Calculated properties

We ran r2SCAN + T-matrix and Boltzmann transport on a Sc_C center in 3C-carborundum (charge +1, Sc relaxed off the site, like an interstitial beside a vacancy, no free-carrier scattering, 1e20 defects/cm³) (remark: this method missed its lab check on dopants that give free carriers; may not be converged in the phonon mesh) and found that its lattice thermal conductivity at 300 K (with only the defect's mass change) is 316 W/(m K).
We ran HSE06 (partly with r2SCAN force constants) + T-matrix and Boltzmann transport on F on O's site in wurtzite ZnO [P63mc] (charge +1, no free-carrier scattering, 1e20 defects/cm³, averaged over directions) (remark: the same calculation in r2SCAN missed its lab check on dopants that give free carriers; the defect's scattering is probably a little low) and found that its lattice thermal conductivity at 300 K (free paths limited by boundaries to 20 nm) is 9.67 W/(m K), its lattice thermal conductivity at 300 K (free paths limited by boundaries to 100 nm) is 18.5 W/(m K) and its lattice thermal conductivity at 300 K (free paths limited by boundaries to 1000 nm) is 31.6 W/(m K).
When a vacancy on O's site in rutile GeO2 [P42/mnm] (charge +2, no free-carrier scattering, 1e20 defects/cm³) is calculated with r2SCAN + T-matrix and Boltzmann transport (remark: this method missed its lab check on dopants that give free carriers; the defect's scattering is probably a little low; a lower structure may have been missed; this charge state may not be the stable one), the lattice thermal conductivity at 300 K (perpendicular to c) is 34.8 W/(m K) and the lattice thermal conductivity at 300 K (along c) is 56.8 W/(m K).
We ran HSE06 (partly with r2SCAN force constants) + T-matrix and Boltzmann transport on P on Zn's site in ZnInGaO4 [R3m] (ordered model, charge +3, no free-carrier scattering, 1e20 defects/cm³) (remark: the same calculation in r2SCAN missed its lab check on dopants that give free carriers; the defect's scattering is probably a little low; the real, disordered material conducts heat much less well) and found that its lattice thermal conductivity at 300 K (perpendicular to c) is 18.6 W/(m K) and its lattice thermal conductivity at 300 K (along c) is 13.2 W/(m K).
When a La_C center in carbon (C) [Fd-3m] (charge -1, no free-carrier scattering) is calculated with HSE06 (partly with r2SCAN force constants) + T-matrix and Boltzmann transport (remark: the same calculation in r2SCAN missed its lab check on dopants that give free carriers; rough, as it's largely extrapolated to long waves; from a small supercell, whose images affect the defect strongly), the lattice thermal conductivity at 300 K (1e21 defects/cm³) is 86.0 W/(m K).
We ran r2SCAN + T-matrix and Boltzmann transport on interstitial H in bixbyite In2O3 [Ia-3] (charge +1, no free-carrier scattering) (remark: this method missed its lab check on dopants that give free carriers; the defect's scattering is probably a little low) and found that its lattice thermal conductivity at 300 K (1e17 defects/cm³) is 13.4 W/(m K), its lattice thermal conductivity at 300 K (1e18 defects/cm³) is 13.4 W/(m K), its lattice thermal conductivity at 300 K (1e19 defects/cm³) is 13.4 W/(m K), its lattice thermal conductivity at 300 K (1e20 defects/cm³) is 12.8 W/(m K) and its lattice thermal conductivity at 300 K (1e21 defects/cm³) is 9.90 W/(m K).
When a Mo_Ga center in gallium(III) phosphide (GaP) (charge -1, no free-carrier scattering, 1e20 defects/cm³) is calculated with HSE06 (partly with r2SCAN force constants) + T-matrix and Boltzmann transport (remark: the same calculation in r2SCAN missed its lab check on dopants that give free carriers; the defect's scattering is probably a little low; from a small supercell, whose images affect the defect strongly), the lattice thermal conductivity at 300 K (with only the defect's force-constant change) is 86.9 W/(m K).
We ran r2SCAN + T-matrix and Boltzmann transport on C on Al's site in α-Al2O3 [R-3c] (neutral, 1 unpaired electron, C relaxed off the site, averaged over directions) (remark: this method missed its lab check; leaves out scattering by the defect's spin or reorientation) and found that its lattice thermal conductivity at 300 K (1e17 defects/cm³) is 39.5 W/(m K), its lattice thermal conductivity at 300 K (1e18 defects/cm³) is 39.4 W/(m K), its lattice thermal conductivity at 300 K (1e19 defects/cm³) is 38.6 W/(m K), its lattice thermal conductivity at 300 K (1e20 defects/cm³) is 33.2 W/(m K) and its lattice thermal conductivity at 300 K (1e21 defects/cm³) is 20.4 W/(m K).
We ran r2SCAN + T-matrix and Boltzmann transport on interstitial O in BN [F-43m] (charge +1, 1 unpaired electron, no free-carrier scattering) (remark: this method missed its lab check on dopants that give free carriers; the defect's scattering is probably a little low; leaves out scattering by the defect's spin or reorientation) and found that its lattice thermal conductivity at 300 K (1e17 defects/cm³) is 813 W/(m K), its lattice thermal conductivity at 300 K (1e18 defects/cm³) is 801 W/(m K), its lattice thermal conductivity at 300 K (1e19 defects/cm³) is 712 W/(m K), its lattice thermal conductivity at 300 K (1e20 defects/cm³) is 441 W/(m K) and its lattice thermal conductivity at 300 K (1e21 defects/cm³) is 195 W/(m K).
When a P_Ge center in zinc blende Ge0.5Si0.5 (ordered model, charge +1, no free-carrier scattering) is calculated with HSE06 (partly with r2SCAN force constants) + T-matrix and Boltzmann transport (remark: the same calculation in r2SCAN missed its lab check on dopants that give free carriers; the real, disordered material conducts heat much less well), the lattice thermal conductivity at 300 K (1e17 defects/cm³) is 133 W/(m K), the lattice thermal conductivity at 300 K (1e18 defects/cm³) is 132 W/(m K), the lattice thermal conductivity at 300 K (1e19 defects/cm³) is 126 W/(m K), the lattice thermal conductivity at 300 K (1e20 defects/cm³) is 93.4 W/(m K) and the lattice thermal conductivity at 300 K (1e21 defects/cm³) is 42.5 W/(m K).
We ran HSE06 (partly with r2SCAN force constants) + T-matrix and Boltzmann transport on Al on Hf's site in monoclinic HfO2 [P21/c] (charge +1, no free-carrier scattering, 1e20 defects/cm³, axes a < b < c) (remark: the same calculation in r2SCAN missed its lab check on dopants that give free carriers; the defect's scattering is probably a little low; the host's anharmonic force constants fit less well than usual; rough, as a distortion around the defect is nearly unstable) and found that its lattice thermal conductivity at 300 K (along a) is 9.43 W/(m K), its lattice thermal conductivity at 300 K (along b) is 9.89 W/(m K) and its lattice thermal conductivity at 300 K (perpendicular to a and b) is 8.37 W/(m K).
When a Nb_Ga center in monoclinic gallia (octahedral Ga site, charge +2, no free-carrier scattering, 1e20 defects/cm³, axes b < c < a) is calculated with r2SCAN + T-matrix and Boltzmann transport (remark: this method missed its lab check on dopants that give free carriers; the defect's scattering is probably a little low), the lattice thermal conductivity at 300 K (along a) is 12.0 W/(m K), the lattice thermal conductivity at 300 K (along b) is 18.3 W/(m K) and the lattice thermal conductivity at 300 K (perpendicular to a and b) is 15.2 W/(m K).